Computed values

## a-SiO2 with 4.1 OH/nm², reaction O-H* + O-Si(SiCl3)Cl2* → (O)2Si(SiCl3)Cl* + HCl (later ligand exchange; following O-H* + Si2Cl6 → O-Si(SiCl3)Cl2* + HCl; the grafted Si is bonded to one O of the surface; SiCl3 = trichlorosilyl), 1.45 nm² simulation cell
ωB97M-V//r²SCAN+rVV10 results
remark: r2SCAN+rVV10 missed its lab check on barriers; may be largely strain; one patch of a glass that a learned potential made
reaction barrier: 1.68 eV
reverse activation energy from the adsorbed products: 0.94 eV

## OH/H-terminated Si(100)-(2×1) (one of each per dimer, all OH on the same side of the dimer row), reaction O-H* + MoO2Cl2 → O-MoOCl2(OH)*, 1.18 nm² periodic slab model
r²SCAN+rVV10 results
remark: this method missed its lab check on barriers; a higher saddle may lie on the way; an unconfirmed saddle
energy barrier with respect to the adsorbed state: 1.05 eV
transition-state energy relative to the separated reactants: 0.10 eV